Ru interface diffusion at the Cu(111) ∥ TaN(0001) CSL interface (WC-type TaN, Ta termination), 4:3 surface unit cells, twist angle 30°, in-plane strain in TaN of -0.6% and -0.6%; DFT-PBEsol (remark: the same calculation in r2SCAN missed its lab check; an idealized interface; may depend on the cell's width); E(Ru_Cu + V_Cu pair) − E(most stable Ru state there) 0.68 eV